Simulation summary

## MnSc₂AlO₆ (space group P6̄m2)
r2SCAN+U results
ΔEf: -3.3 eV atom⁻¹

## Ag3CuF6 (space group P21/c)
HSE06 results
largest local moment: 1.24 Bohr magnetons
volume magnetization μ0M: 0.00 T
E(lowest non-FM order) − E(FM): -2 meV per magnetic atom

## ScTi₃Co₃Pd₉ (space group R3̄m)
r²SCAN results
shear modulus: 87 GPa
Young modulus: 226 GPa

## ZrNb₃Fe₈ (space group P4̄m2)
r²SCAN results
E_compound − E_competing phases: 18 meV per atom
Fermi-level density of states: 0.78 per eV per atom